Relaxed structures from a DFT study of the gas-phase oxidative addition Rh(acac)(CO) + HBr → RhH(acac)Br(CO); acac: acetylacetonate

They can include metastable forms and fragments. Learned potentials proposed many of the starting structures.

A free molecule (1 Br, 6 C, 8 H, 3 O and 1 Rh atoms, singlet), relaxed in ωB97X-D3(BJ):
19
pbc="F F F"
Rh -1.365 0.484 -1.495
Br -3.755 0.721 -1.693
C -1.155 -0.769 2.605
H -1.737 0.071 3.015
H -1.838 -1.629 2.528
H -0.329 -1.012 3.286
C -0.677 -0.4 1.224
O -1.61 -0.139 0.398
C 0.701 -0.379 0.946
H 1.381 -0.621 1.763
C 1.271 -0.119 -0.309
C 2.767 -0.2 -0.482
H 3.141 0.776 -0.829
H 3.281 -0.479 0.447
H 2.999 -0.937 -1.265
O 0.637 0.182 -1.376
C -1.252 1.069 -3.273
O -1.192 1.451 -4.338
H -1.269 1.93 -1.152

The reactants' complex (1 Br, 6 C, 8 H, 3 O and 1 Rh atoms, singlet), relaxed in ωB97X-D3(BJ):
19
pbc="F F F"
Rh -1.502 -0.306 1.413
C 1.976 2.082 0.626
H 2.684 2.129 -0.211
H 2.521 1.852 1.555
H 1.5 3.065 0.761
C 0.901 1.04 0.418
O 0.057 0.967 1.361
C 0.921 0.261 -0.76
H 1.726 0.459 -1.468
C 0.004 -0.74 -1.1
C 0.163 -1.486 -2.403
H -0.749 -1.356 -3.006
H 1.032 -1.144 -2.981
H 0.268 -2.562 -2.191
O -0.996 -1.104 -0.394
C -1.997 0.379 3.044
O -2.298 0.812 4.061
Br -3.353 -1.952 1.272
H -2.858 -2.395 0.003
